First-principles data

| compound | symmetry | system | theory | remark | ΔEf [eV/atom] |
|---|---|---|---|---|---|
| Sc3GeTe2 | Fddd, #70 | - | r2SCAN | - | -1.3 |
| BaSr3Sn2Te6 | P1, #1 | - | HSE06 | - | -1.4 |
| LiNbO3-type ZnGeO3 | R3c | - | PBEsol | - | -1.6 |
| YbHg2 | P6/mmm, #191 | - | LDA | doubtful: it includes the strain energy of another functional's geometry | -0.7 |
| Cs4MgP2 | R-3m, #166 | - | r2SCAN | - | -0.5 |
| BaBi2F12 | P-1 | sheet, 1 layer | PBEsol+D3(BJ) | doubtful: it includes the strain energy of another functional's geometry | -2.2 |
| LaIrSbO | P4/nmm, #129 | - | PBEsol | - | -1.8 |
| TaV3Mn2Os2 | I4mm, #107 | - | MS-PBEl | doubtful: it includes the strain energy of another functional's geometry | -0.3 |
| TiCo2Se3 | P2_1/m, #11 | 2D sheet, layer number N = 1 | r2SCAN | doubtful: it includes the strain energy of another functional's geometry | -0.7 |
| ScCu2Ag3 | Imm2, #44 | - | PBEsol | - | -0.1 |
| MoRu | C2, #5 | - | PET-OMat-S (machine-learned potential) | - | 0.1 |
| tau-Co23B6 | - | - | PET-OMat-S (machine-learned potential) | - | -0.2 |